Calculated properties

r²SCAN+rVV10//rev-vdW-DF2 run on cyclo[C(CH2CH3)CH2CH2CH2CH2] adsorbed on Al-terminated Ni2Al3(10-11) (remark: the same calculation in rev-vdW-DF2 missed its lab check) finished: formation energy referenced to gas-phase CH4 and H2 = 4.91 eV
RPBE//rev-vdW-DF2 run on the reaction SiHN(CH3)2* → N(CH3)2* + SiH* on Ni/Si-terminated NiSi(010) (axes b < a < c) finished: activation energy (E_a) relative to the adsorbed reactant state = 0.22 eV
DFT (r2SCAN) run on NbC (space group Fm-3m), Cl migration by the interstitial mechanism, at rest Cl takes a site of C and pushes that atom out (remark: not checked against measurements; the small cell strains the interstitial, raising its energy; the small cell strains the saddle, raising its energy; a lower path may have been missed; reaching this path from the most stable site may cost more) finished: activation barrier for 3D migration neglecting zero-point vibrational energy = 4.18 eV, E_m (3D diffusion, with ZPE) = 4.18 eV
r²SCAN+rVV10 run on alpha-Sb2Te3, substitutional Sr impurity at the Sb site (Sr_Sb) finished: net atomic charge of Sr from Bader analysis, defect charge state -1 = 1.42 e
RPBE on rescaled r²SCAN geometries run on hafnium nitride HfN (space group Fm-3m), freestanding (100) thin film (t = 1.13 nm), 5-layer slab (remark: not checked against measurements) finished: per-atom excess energy E_exc vs. bulk (0 K) = 0.164 eV per atom, excess energy per unit nominal surface area at 0 K = 1.27 J m⁻²
DFT (r2SCAN) run on intermetallic TaAl3 (space group I4/mmm), D022 structure, shear on (001) along [010] at a constant hydrostatic tension of 2 GPa, all other stress components relaxed, stress and strain measured from the hydrostatic state (remark: past the first instability in r2SCAN) finished: stiffness of the softest long-wavelength acoustic mode at a shear strain of 21% = 18.7 GPa, stiffness of the softest long-wavelength acoustic mode at a shear strain of 24.5% = 9.8 GPa
r²SCAN ΔSCF on r²SCAN+rVV10 geometries run on pristine Mo(110), surface Mo atom (bonded to 10 Mo, and to N of the adsorbate; 0.1 Å above the adsorbate-free surface's top heavy atom; one of 5 alike) beside reacted W(NtBu)2(NMe2)2 (split into C10H24N3W (on Mo) and C2H6N (on Mo)), areal coverage of 0.65 per square nanometer (remark: its lab check passed, but had no case like this; other products may be lower) finished: Mo 3d5/2 BE (vs. E_F, one-point calibration to experiment) = 227.86 eV, ΔE_B(Mo 3d5/2) relative to the substrate line = -0.04 eV, initial-state term of ΔE_B(Mo 3d5/2) relative to the substrate line = 0.09 eV, final-state component of the Mo 3d5/2 CLS (referenced to the substrate line) = -0.13 eV
DD-RSH-CAM run on α-quartz GeO2 (space group P3121), Mg on Ge's site (remark: this charge state isn't settled) finished: nearest-neighbour distance d_NN of Mg (neighbour: O), charge 0 = 1.82 Å, off-center displacement of Mg (charge state 0) = 0.28 Å
optB88-vdW//rev-vdW-DF2 run on AlCl3 on Al/Ir-terminated IrAl(110) with 7.8 preadsorbed Cl atoms/nm², A = 1.02 nm² (remark: the same calculation in rev-vdW-DF2 missed its lab check on clean surfaces; an adsorbed state may be short-lived; it may split as it lands) finished: ΔE_ads (negative for stable adsorption) = 0.95 eV, adsorption energy relative to that on the clean surface (positive = destabilized) = 3.03 eV
DD-r²SCAN run on beta-N4Si3 (space group P6_3/m), N vacancy neighboring a substitutional C impurity at the Si site (V_N–C_Si), 3-fold Si-coordinated N site, mean distance 1.74 Å, total magnetic moment 1 μB for q = 0 and 0 μB for q = -1, metastable configuration for q = 0 (remark: such values missed their lab check) finished: Franck–Condon energy E_FC in final charge state 0, from the ground-state geometry of initial charge state -1 = 1.23 eV, Huang–Rhys factor on the q = 0 potential energy surface, starting from the q = -1 structure = 16, effective vibrational energy ħΩ of the charge 0 state along the 0/-1 configuration coordinate = 69 meV, Franck–Condon energy E_FC in final charge state -1, from the ground-state geometry of initial charge state 0 = 1.08 eV, Huang–Rhys factor on the q = -1 potential energy surface, starting from the q = 0 structure = 13, effective vibrational energy ħΩ of the charge -1 state along the 0/-1 configuration coordinate = 76 meV
PBEsol on HSE06 geometries run on monoclinic HfO2 (space group P21/c), Sr on Hf's site next to a vacancy of O, charge +1, spin 1/2, on the O site with 3 Hf at a mean 2.08 Å, about C1 symmetry (remark: this charge is never the stable one) finished: total hafnium spin population = -0.03 electrons, total oxygen spin population = 1.02 electrons, total strontium spin population = 0.01 electrons
DFT (r2SCAN) run on amorphous In-Ga-O with In:Ga = 1:2, O atom (bonded to 3 In and 1 Ga; 3.24 Å from the defect) at an O vacancy holding one H (charge +1; as H on metal; the missing O was bonded to 1 In and 2 Ga; nearest metals Ga at 1.7 Å, In at 2.2 Å, Ga at 2.4 Å, In at 3.2 Å and Ga at 3.6 Å) (remark: such values missed their lab check; a learned potential made the glass) finished: C_Q (e²qQ/h) of ¹⁷O = 2.85 MHz, quadrupolar asymmetry parameter η_Q = 0.46
ωB97X-D3(BJ) run on product adduct in the gas-phase ligand-exchange reaction of ReF6 with Al(C2H5)3 to give Re(C2H5)F5 and Al(C2H5)2F, doublet state finished: r(Al–F) for the bond made in the reaction = 1.84 Å, Mayer bond order of the new Al–F bond made by the reaction = 0.54
HSE06//r²SCAN+rVV10 run on OH-terminated a-Al2O3 (rearranged) after substitution of Cl for 0.9 OH per nm², cell area 1.11 nm² (remark: a rebuilt layer, which a real surface needn't reach; one patch of a glass that a learned potential made) finished: local LUMO energy in the slab's upper half (vacuum level as zero) = -2.03 eV
rev-vdW-DF2 run on MoOCl4 adsorbed on Si-terminated tetragonal MoSi2(112) precovered with 6.5 CH3 per nm², A = 1.24 nm² (remark: the surface itself rearranges; the layer rearranges into a higher form than its reference, and a lower one may exist; an adsorbed state may be short-lived; the layer has a lower arrangement that the search missed; may include a further rebuilding of the surface) finished: sum of net atomic Bader charges over the adsorbate = -2.37 e, change in work function due to adsorption = 1.15 eV, highest-frequency harmonic mode of the adsorbate = 688 cm^-1
ωB97M-V/SMD//B3LYP-D4 run on transition state in the aqueous cleavage of the Ge-Ge bond of GeH2(GeH3)-GeH3 (a cluster model of germanium) by HF, 1 further explicit water, etchant at 1 mol/L, direct path with no adduct; at this point: Ge-F forms, Ge-Ge breaks and H transfer finished: Ge-Ge Wiberg bond order (bond to the leaving group) = 0.40, intrinsic atomic orbital (IAO) charge on the Ge center = 0.39 e, IAO charge on the leaving Ge = 0.50 e, Wiberg bond index (WBI) for the incipient Ge–F bond = 0.06
LAK on r²SCAN geometries run on amorphous Ga-Zn-O with Ga:Zn = 1:5, O atom (bonded to 4 Zn; 3.46 Å from the defect) at an O vacancy (charge +2; the missing O was bonded to 4 Zn; nearest metals Zn at 2.1 Å, Zn at 2.6 Å, Zn at 2.7 Å, Zn at 2.8 Å and Zn at 3.4 Å) (remark: such values missed their lab check; a learned potential made the glass) finished: C_Q (e²qQ/h) of ¹⁷O = -1.97 MHz
DFT (r2SCAN) run on substitutional Ga on the Ta site in amorphous Ta50Si20N30, site average (remark: a learned potential made the glass) finished: q_Bader(Ga) = 0.39 e, atoms-in-molecules (AIM) volume of Ga = 13.8 Å3, magnetic moment of Ga = 0 μ_B, d_min(Ga–X), X = any neighbouring atom = 2.07 Å
hybrid DFT (HSE06) run on gallium nitride GaN, substitutional Mg impurity at the Ga site neighboring a substitutional Li impurity at the Ga site (Mg_Ga–Li_Ga), net magnetization 1 μB (q = -2), 0 μB (q = -3) (remark: the pair isn't bound at some charges; such energies were too low in their lab check) finished: vertical emission energy for radiative capture of an electron by the defect in charge state -2 = 0.46 eV, E_abs for electron photoemission to the conduction band from q = -3 (vertical) = 1.92 eV, photon energy of vertical emission on hole capture at charge -3, if radiative = 1.30 eV, E_abs for hole photoemission to the valence band from q = -2 (vertical) = 2.75 eV
DD-PBE0 on r²SCAN+rVV10 geometries run on perovskite BaTiO3 with 1 Sc for Ti and 1 interstitial H in 8 formula units, lowest arrangement found, stress-free, space group P1 (remark: not checked against measurements) finished: calculated E_gap = 3.92 eV
rev-vdW-DF2 run on a bilayer of PtSSe (S-Pt-Se from the bottom) on PtSSe (Se-Pt-S from the bottom) in AcB AcB stacking, sites lettered from the bottom, anions in capitals (remark: not checked against measurements) finished: in-plane rigid-layer mode frequency = 32.0 cm^-1, LB mode frequency (rigid-layer approximation) = 31.2 cm^-1
hybrid DFT (HSE06) run on near-interfacial V_O defect with one S atom added, a-SiO2 on a-InGaZnO4, a-InGaZnO4 side of interface 1, d = 0.8 Å (remark: one site in one model; a lower structure may be missing; the passivant doesn't stay bonded at the defect; includes a wider rearrangement of the stack; an unsure charge correction; its depth differs with its charge; not checked against measurements) finished: energy released on binding a free S atom, with the Fermi level at the valence-band maximum of amorphous InGaZnO4 = 11.75 eV, dissociation energy for release of a free S atom, E_F at midgap of a-InGaZnO4 = 6.50 eV
HSE06 on r²SCAN geometries run on Ge (space group Fd-3m), Ag substituting for Ge at an undissociated screw dislocation, Burgers vector 1/2⟨110⟩, line along ⟨110⟩, core structure: glide set, reconstructed with a double period, one defect per 16.1 Å of line (remark: the same calculation in r2SCAN missed its lab check in Si; an electronic state is unsure) finished: defect–dislocation binding energy at E_F = E_V + 0.17 eV, positive for attraction = 1.58 eV, defect–dislocation binding energy at E_F = E_V + 0.42 eV, positive for attraction = 1.54 eV
r²SCAN on r²SCAN+rVV10 geometries run on pristine Cu(100), surface Cu atom (bonded to 8 Cu, and to N of the adsorbate; 0.2 Å above the adsorbate-free surface's top heavy atom; one of 2 alike) beside intact adsorbed SiMe2(NMe2)2, areal coverage of 0.99 per square nanometer finished: ground-state Bader charge of Cu = 0.14 e, Bader charge on core-ionised Cu, counting the hole's positive charge = 0.62 e